Calculated properties

Task: estimate the HSE06 result for BaPdSn [No. 198].
Answer: density of electronic states g(E) within roughly 0.4 eV on either side of the Fermi level 0.268 states/eV per atom

Task: estimate the r2SCAN+rVV10 result for Pb_Ru (site 2 of 2) in Ru2Si [No. 62] (sublattice concentration 1/16).
Answer: density of electronic states g(E) within roughly 0.4 eV on either side of the Fermi level 0.679 states/eV per atom

Q: What does r2SCAN+SOC give for YRh4Ge2 [P42/mnm]?
A: The density of electronic states g(E) within roughly 0.4 eV on either side of the Fermi level is 0.628 states/eV per atom.

Q: What does HSE06 give for LiRuO3 [No. 12]?
A: The density of electronic states g(E) within roughly 0.4 eV on either side of the Fermi level is 0.236 states/eV per atom, the shear modulus (VRH average) is 60.77 GPa, the Young's modulus (Voigt–Reuss–Hill average) is 154.1 GPa and the Poisson's ratio (Voigt–Reuss–Hill average) is 0.268.

Task: estimate the HSE06 result for Ti_Nb in NbVSb4 [No. 8] (sublattice concentration 1/6).
Answer: density of electronic states g(E) within roughly 0.4 eV on either side of the Fermi level 0.221 states/eV per atom

Task: estimate the r2SCAN result for VSnO2 [R-3m].
Answer: density of electronic states g(E) within roughly 0.4 eV on either side of the Fermi level 0.423 states/eV per atom, degree of spin polarisation around EF 72.45 % and max. atomic spin moment ms 1.657 Bohr magnetons

Q: What does r2SCAN+SOC give for Cu3AsS4 [P-43m]?
A: The density of electronic states g(E) within roughly 0.4 eV on either side of the Fermi level is 0.349 states/eV per atom.

Q: What does HSE06 give for Cl_O (next to 2 Ru) in K2NiF4-type distrontium ruthenate (dopant: Cl, 25%)?
A: The density of electronic states g(E) within roughly 0.4 eV on either side of the Fermi level is 0.239 states/eV per atom.